Computed values

GeSiO4 (Cm, no. 8) / r2SCAN / calculated widest gap near the Fermi level 5.210 eV / calculated gap between filled and empty levels 5.210 eV